Calculated properties

- Ba2Ca2SbAsO (I4mm), at 600 K: r2SCAN+rVV10 cubic forces at classical thermal displacements percent of harmonic 23, four phonon percent of heat carrying phonons scattering 15, tunnelling percent of conductivity 10
- TaLaO₄ (C2/c), 600 K: DFT (r2SCAN) cubic forces at classical thermal displacements percent of harmonic 20, four phonon percent of heat carrying phonons scattering 14, tunnelling percent of conductivity 26
- Sr₃Te₂Se (Immm), 300 K: r2SCAN+rVV10 cubic forces at classical thermal displacements percent of harmonic 18, four phonon percent of heat carrying phonons scattering 15, tunnelling percent of conductivity 2
- GaGd₃O₆ (Cmc2₁), 300 K: DFT (r2SCAN) cubic forces at classical thermal displacements percent of harmonic 16, four phonon percent of heat carrying phonons scattering 5, tunnelling percent of conductivity 7
- BaCu₂As₂O₈ (P2₁/c), 300 K: DFT (r2SCAN) cubic forces at classical thermal displacements percent of harmonic 17, four phonon percent of heat carrying phonons scattering 19, tunnelling percent of conductivity 27
- EuMnSbF (P4/nmm), at 300 K: DFT (r2SCAN) cubic forces at classical thermal displacements percent of harmonic 22, four phonon percent of heat carrying phonons scattering 10, tunnelling percent of conductivity 2
- PrRbSe₂ (R3̄m), 300 K: r2SCAN+rVV10 cubic forces at classical thermal displacements percent of harmonic 22, four phonon percent of heat carrying phonons scattering 10, tunnelling percent of conductivity 2
- La3GaOS5 (Pnma), at 600 K: DFT (r2SCAN) cubic forces at classical thermal displacements percent of harmonic 23, four phonon percent of heat carrying phonons scattering 14, tunnelling percent of conductivity 31
- MgZrPt2Bi2 (I-42d), at 300 K: DFT (r2SCAN) cubic forces at classical thermal displacements percent of harmonic 16, four phonon percent of heat carrying phonons scattering 8, tunnelling percent of conductivity 2
- Sn₂RuNiTa₂ (I4̄2d), 300 K: DFT (r2SCAN) cubic forces at classical thermal displacements percent of harmonic 12, four phonon percent of heat carrying phonons scattering 2, tunnelling percent of conductivity 2
- CuHg2GaTe4 (I-42m), at 300 K: r2SCAN+rVV10 cubic forces at classical thermal displacements percent of harmonic 24, four phonon percent of heat carrying phonons scattering 28, tunnelling percent of conductivity 6
- AgMgP (F4̄3m), 300 K: DFT (r2SCAN) cubic forces at classical thermal displacements percent of harmonic 26, four phonon percent of heat carrying phonons scattering 28, tunnelling percent of conductivity 4